| formula | space group | method | remark | B/G | compressional wave velocity [km/s] | transverse acoustic velocity [km/s] | Debye sound velocity vD [km/s] | Debye temperature TD [K] | minimum lattice thermal conductivity κ_min [W/m·K] |
|---|---|---|---|---|---|---|---|---|---|
| ZnGa₄Al₁₅ | No. 123 | r2SCAN meta-GGA | metallic, and in good metals electrons carry most of the heat | 2.97 | 5.59 | 2.70 | 3.03 | 358 | 0.96 |